DFT results

When the aqueous oxidation of the Si-C bond of Si(OSiH$_3$)$_2$(OH)-CH$_3$ (a cluster model of a low-k organosilicate) by peracetic acid (microsolvated by 3 additional H2O, c(etchant) = 1 mol/L, oxidation in multiple steps) is calculated with ωB97M-V/C-PCM//B3LYP-D4 (remark: this method missed its lab check; probably too high, as this functional overestimates saddles with a long O-O bond), the Gibbs energy of the second transition state relative to the separated reactants (C-O forms, Si-C breaks, O-O breaks and 3 H transfers, 25 °C) is 168.1 kJ/mol. We ran ωB97M-V/SMD//B3LYP-D4 on the aqueous B(OH)$_2$-OSi(OH)$_3$ + H2O reaction (B-O cleavage, borosilicate glass cluster model) (in neat water with 6 additional explicit waters, associative route) (remark: this method missed its lab check; in ωB97M-V/SMD it lies below a neighboring minimum, so is no barrier from that side) and found that its Gibbs energy of the second transition state relative to the separated reactants (H transfer, 25 °C) is 25.9 kJ/mol and its Gibbs energy of the fourth transition state relative to the separated reactants (B-O breaks, 25 °C) is 38.6 kJ/mol. We ran ωB97M-V/C-PCM//B3LYP-D4 on Si–O scission by H$_2$F$_3$⁻(aq) at the Si(OH)$_2$-O linkage of the ring cluster Si(OH)$_2$O(SiH$_2$O) representing strained SiO$_2$ (3 additional explicit water molecules, 1 M etchant, associative mechanism) (remark: this method missed its lab check; in ωB97M-V/SMD it lies below a neighboring minimum, so is no barrier from that side) and found that its Gibbs energy of the second transition state relative to the separated reactants (Si-O breaks and H transfer, 25 °C) is -23.3 kJ/mol. We ran PBE0-D3(BJ)/SMD//B3LYP-D4 on the aqueous oxidation of the Ge-Si bond of GeH2(OH)-SiH3 (a cluster model of SiGe) by H2O2 with HCl (3 further explicit waters, etchant at 1 mol/L, its parts already together, multistep oxidation) (remark: this method missed its lab check; no saddle was found, so a constrained structure stands in for it) and found that its Gibbs energy of the second transition state relative to the separated reactants (Ge-Si breaks, 25 °C) is 77.9 kJ/mol.